{"formula": "RbVF4·2H2O (11-1) surface", "sg": "No. 15", "case": "outermost layer Rb, subsurface H", "xc": "r2SCAN+U", "surface energy [J/m2]": 0.29}
{"formula": "Cu2 Hg1 Se4 Si1", "sg": "No. 31", "xc": "r²SCAN", "nearest neighbours (Si–Se) [Å]": 2.30, "nearest neighbours (Cu–Se) [Å]": 2.40, "nearest neighbours (Hg–Se) [Å]": 2.67}